Computed values

| formula | space group | case | method | remark | result |
|---|---|---|---|---|---|
| B2 TaMo | - | +3.6% shear strain between [001] and [110] | PBE | doubtful | strain energy E$_s$ 3.331 meV per atom |
| cubic ordered Rb$_{0.5}$K$_{0.5}$Au | Fm-3m | - | optB88-vdW | without LO-TO splitting | maximum zone-center phonon frequency (no LO-TO splitting) 138 cm^-1 |
| rhombohedral Ti$_2$AlGaO$_6$ | R3 | -1.5% biaxial strain in the (0001) plane | PBEsol | - | magnetic moment per atom 0.2 μ_B/atom |
| orthorhombic SrCaAsI | Pmm2 | - | PBEsol | - | E$_f$ -1.2 eV atom⁻¹ |
| BaSrZr2O6 | I4/mmm | - | PET-OMat-S (machine-learned potential) | - | ΔE relative to the Amm2 configuration 3.307 meV per atom |
| W4S3Se4Te | P3m1 | at 1.5 GPa | PET-OMat-S+D3(BJ) (machine-learned potential) | - | V/N 19 Å³/atom |
| moncheite (platinum ditelluride) | - | - | rev-vdW-DF2 | - | N(E) within ~0.2 eV of E$_F$ 0.438 states/eV per atom; average Fermi velocity 5.624 10⁵ m/s |
| rhombohedral ordered AlAs$_{0.5}$P$_{0.5}$ | R-3m | - | MACE-MPA-0 (machine-learned potential) | - | elastic modulus C$_{44}$ 49.11 GPa; VRH Poisson's ratio 0.300; isotropic aggregate V$_P$ 6.258 km/s; v$_t$ (polycrystal) 3.347 km/s; θ$_D$ from elastic constants 431.1 K |
| monoclinic PtPdNi$_2$Ge$_4$ | Pm | -2.4% uniaxial strain along [010] | PBEsol | - | distance from Pt to its farthest first-shell neighbor 2.932 angstrom; mean ε$_{trans}$ 0.969 % |
| NbReGe2Si2 | Cm | +0.5% biaxial strain in the (001) plane | PBEsol | - | unit-cell parameter a 8.762 angstrom; b lattice parameter 3.268 angstrom; length of lattice vector c 6.547 angstrom; ρ 9.193 g/cm3; ⟨d$_{NN}$⟩ 2.642 angstrom; minimum distance from Ge to its nearest neighbors 2.657 angstrom |
| tetragonal CsSnClI$_2$ | P4/mmm | - | PBE | - | unit-cell parameter a 6.353 angstrom; length of lattice vector c 5.560 angstrom; ρ 4.003 g/cm3; ⟨d$_{NN}$⟩ 3.227 angstrom; minimum distance from I to its nearest neighbors 3.176 angstrom; distance from I to its farthest first-shell neighbor 3.176 angstrom |
| monoclinic MgZn$_2$O$_3$ | C2/m | +0.75% biaxial strain in the (001) plane | PBEsol | - | unit-cell parameter a 15.74 angstrom; b lattice parameter 3.034 angstrom; length of lattice vector c 5.188 angstrom; ρ 5.784 g/cm3; ⟨d$_{NN}$⟩ 2.124 angstrom; minimum distance from O to its nearest neighbors 2.115 angstrom |